| formula | space group | case | functional | γ_surf [J m-2] |
|---|---|---|---|---|
| CuIn3Se5 | P1, no. 1 | (101) slab | r²SCAN+rVV10 | 0.51 |
| Ti2MoGe6 | C222 | (111) surface | DFT (r2SCAN) | 1.47 |
| Pt3Sn2 | Cmcm, no. 63 | (111) slab | DFT (r2SCAN) | 1.21 |
| Li3Ag3Sn | P63/m | (11-21) surface | r²SCAN+rVV10 | 0.96 |